DFT results

Ag3CrF8 (C222) by HSE06 -> maximum absolute local magnetic moment on Cr (atomic-sphere integration) 2.32 μB, maximum absolute local magnetic moment on Ag (atomic-sphere integration) 0.57 μB, maximum absolute local magnetic moment on F (atomic-sphere integration) 0.19 μB
C12H18MnO14S2 (P-1) by HSE06 -> maximum absolute local magnetic moment on Mn (atomic-sphere integration) 4.24 μB
Ac4Cu3GaO12 (Im-3m) by HSE06 -> maximum absolute local magnetic moment on Cu (atomic-sphere integration) 1.00 μB, maximum absolute local magnetic moment on O (atomic-sphere integration) 0.12 μB
Ba10MgMn6O24F2 (P1) by HSE06 -> maximum absolute local magnetic moment on Mn (atomic-sphere integration) 2.37 μB
beta2-Na2UF6 by HSE06 -> maximum absolute local magnetic moment on U (atomic-sphere integration) 1.68 μB
K2Ni(NO3)4 (Cc) by HSE06 -> maximum absolute local magnetic moment on Ni (atomic-sphere integration) 1.72 μB
PrCrTeO6 (P-31c) by HSE06 (remark: 4f moments left out) -> maximum absolute local magnetic moment on Cr (atomic-sphere integration) 2.46 μB
La4CoO8 (Cmmm) by HSE06 -> maximum absolute local magnetic moment on Co (atomic-sphere integration) 0.93 μB
BaV2Cl6 (P-31m) by HSE06 -> maximum absolute local magnetic moment on V (atomic-sphere integration) 2.51 μB
Li2ZnMnCl6 (R3) by HSE06 -> maximum absolute local magnetic moment on Mn (atomic-sphere integration) 4.48 μB
NaNiInCl6 (P-31c) by HSE06 -> maximum absolute local magnetic moment on Ni (atomic-sphere integration) 1.70 μB
ZnMn3F8 (C222) by HSE06 -> maximum absolute local magnetic moment on Mn (atomic-sphere integration) 4.29 μB
NaCeMnWO6 (R3m) by HSE06 -> maximum absolute local magnetic moment on Mn (atomic-sphere integration) 4.08 μB, maximum absolute local magnetic moment on Ce (atomic-sphere integration) 0.95 μB
MnH10As4O16 (P-1) by HSE06 -> maximum absolute local magnetic moment on Mn (atomic-sphere integration) 4.25 μB
MgTi4O8 (F-43m) by HSE06 -> maximum absolute local magnetic moment on Ti (atomic-sphere integration) 0.57 μB
BaCrWO6 (C2) by HSE06 -> maximum absolute local magnetic moment on Cr (atomic-sphere integration) 1.71 μB